First-principles data

HSE06 hybrid DFT predicts that a W-on-B substitution in hexagonal boron nitride has a d_min(W–N), q = +2 of 1.84 Å, a displacement of W from the lattice site in charge state +2 of 1.09 Å, a d_min(W–N), q = +1 of 1.89 Å, a displacement of W from the lattice site in charge state +1 of 1.20 Å, a d_min(W–N), q = 0 of 1.91 Å and a displacement of W from the lattice site in charge state 0 of 1.33 Å. r2SCAN meta-GGA gives a W-on-Al substitution in monoclinic ordered In0.125Al0.875N (Cm) (alloy with ordered site occupancy, 4b crystallographic site with 4 adjacent nitrogen atoms, 1.90 Å away on average) a d_min(W–N), q = +1 of 2.00 Å and a displacement of W from the lattice site in charge state +1 of 0.17 Å. r2SCAN meta-GGA gives W on Al's site in ScAl7N8 (Cm) (an ordered alloy, on the 2a site with 4 N neighbours at a mean 1.91 Å) (remark: this charge state isn't settled) a d_min(W–N), q = 0 of 2.01 Å and a displacement of W from the lattice site in charge state 0 of 0.27 Å. r2SCAN meta-GGA predicts that a W-on-Al substitution in monoclinic YAl3N4 (Cm) (chemically ordered alloy, 2a site, 4 N neighbors, mean bond length 1.96 Å) has a d_min(W–N), q = -1 of 2.01 Å and a displacement of W from the lattice site in charge state -1 of 0.59 Å. r2SCAN meta-GGA gives interstitial W in Ta3N5 (Cmcm) (remark: this charge state isn't settled) a d_min(W–N), q = +4 of 2.14 Å. HSE06 hybrid DFT predicts that a W interstitial defect in monoclinic ordered Ga0.125Al0.875N (Cm) (atomically ordered alloy) has a d_min(W–N), q = -2 of 2.25 Å. HSE06 hybrid DFT gives a W interstitial defect in sinoite (disilicon dinitride oxide) a d_min(W–N), q = -3 of 2.24 Å and a d_min(W–N), q = -4 of 2.34 Å. r2SCAN meta-GGA gives W on In's site in wurtzite InN (P63mc) a d_min(W–N), q = +3 of 1.89 Å and a displacement of W from the lattice site in charge state +3 of 0.01 Å.